{"formula": "La2TaNbO8", "sg": "Cm", "case": "1/1 superlattice", "xc": "DFT (PBEsol)", "theoretical bandgap energy [eV]": 3.02}